Computed values

formula	symmetry	method	remark	ΔE (vs. P4/mmm phase) [meV/atom]
Ta-Pt compound TaPt	Cmcm	HSE12s	doubtful: it includes the strain energy of another functional's geometry	69.78
Ni-Au compound NiAu₃	P6₃/mmc	HSE06	doubtful: it includes the strain energy of another functional's geometry	48.32